Computed values

InGaZnO$_{4}$ (amorphous, quench rate = 270 K/ps), O atom (bonded to 1 In and 2 Ga; 3.90 Å from the defect) at an O vacancy holding one H (charge -1; as H on metal; the missing O was bonded to 1 In and 3 Zn; nearest metals In at 1.6 Å, In at 1.8 Å, Zn at 2.0 Å, Zn at 3.6 Å and In at 3.9 Å) by HSE06 on r2SCAN geometries (remark: such values missed their lab check; a learned potential made the glass; metals trap two of the electrons, and in HSE06 such forms are almost never as stable as charge +1; includes a lasting rearrangement of the glass) → ¹⁷O NMR quadrupolar coupling parameter C_Q 5.45 MHz
aqueous half-reaction [Cu(NH2OH)(H2O)5]²⁺ + e⁻ ⇌ [Cu(NH2OH)(H2O)3]⁺ + 2 H2O, ligand, in any protonation state: hydroxylamine by ωB97M-V/SMD//B3LYP-D4 with 12 explicit outer waters (remark: the method's mean absolute error on like measurements is 0.19 V) → E°_red (vs. SHE) 0.29 V